Computed values

- Ga2Cu4Eu (space group I4/mcm): PBE+U formation energy -0.23 eV/atom
- Ga2InB3N6 (space group P3m1), at 3 GPa: GGA-PBE computed band gap 0.60 eV
- Mo4STe7 (space group Cm), +2% biaxial strain in the (001) plane: rev-vdW-DF2 lattice constant a 29.17 Å, lattice constant b 3.555 Å, lattice constant c 5.994 Å, density 7.164 g/cm³, mean distance to the nearest neighbour 2.651 Å, shortest distance from Te to its first shell of neighbours 2.714 Å
- Ag3GdP3 (space group Cmcm): PBE+U formation energy -0.18 eV/atom
- CdSrSi3 (space group I4mm): GGA-PBE formation energy -0.08 eV/atom
- Bi2SnS6 (space group R3), -1% biaxial strain in the (0001) plane: PBE+D3(BJ) strain normal to the (0001) plane 0.622 %
- AlCoNa2F7 (space group Imma): PBE+U lattice constant a 7.171 Å, lattice constant b 10.28 Å, lattice constant c 7.464 Å
- TiZr2HfSi4 (space group Pm), -2% uniaxial strain along [001]: GGA-PBE lattice constant a 6.931 Å, lattice constant b 3.777 Å, lattice constant c 10.24 Å, density 6.455 g/cm³, mean distance to the nearest neighbour 2.558 Å, shortest distance from Hf to its first shell of neighbours 2.632 Å